| compound | symmetry | system | functional | remark | result |
|---|---|---|---|---|---|
| a Si dangling bond (backed by two Si and one O) with P in place of the Si near the interface of HfO2/SiO2 on Si(001) | - | 0.6 Å into the Si from interface 1, the upper (001) face of Si against SiO2 | TASK | one site in one model; shallow levels aren't counted | stable charge across the gap of Si 0.00 e |
| Al3Nb | I4/mmm | Ru on Al's site, the 2b Al site, D022 structure | RPBE + defect scattering theory | not checked against measurements; only the initial slope, as a whole at.% may add far less | residual resistivity in the dilute limit (averaged over directions) 229 μΩ cm per at.% |